- nickel gallium silicide Ni6Ga2Si (space group P-62m): PBE density 8.23 g/cm³, energy above competing phases 25 meV/atom, cohesive energy 4.65 eV/atom, states at Fermi level 0.64 per eV per atom
- Li7Pd6Pb5 intermetallic (space group P-62m): r2SCAN density 8.76 g/cm³, cohesive energy 3.16 eV/atom, states at Fermi level 0.32 per eV per atom
- orthorhombic InS (space group Pnnm): r2SCAN+rVV10 density 5.15 g/cm³, energy above competing phases -35 meV/atom, cohesive energy 3.57 eV/atom [experiment: density = 5.18 g/cm³]
- LiBC (space group P63/mmc): r2SCAN density 2.17 g/cm³, energy above competing phases -87 meV/atom, cohesive energy 5.58 eV/atom